First-principles data

Crystal & Symmetry & Case & Method & Remark & Result \\
\hline
CdZnSe2 & P63mc & +3% biaxial strain in the (0001) plane, other dimensions held & PBEsol & - & frequency of the lowest Γ-point optical mode (negative values denote imaginary frequencies) 31.10 1/cm \\
lithium vanadium gallium oxide Li2VGaO4 & P2/m & cell parameters taken from Li2VAlO4 & PBEsol & - & DOS within ~0.2 eV of E_F 0.330 states/eV per atom; degree of spin polarisation around E_F 99.98 %; largest atomic spin magnetic moment 1.784 μ_B \\
TaSbO5 & I4mm & - & SevenNet-0 (machine-learned potential) & - & average volume per atom 19 Å³/atom \\
HfMoN2 & P-3m1 & - & r2SCAN & doubtful & DOS within ~0.2 eV of E_F 0.281 states/eV per atom \\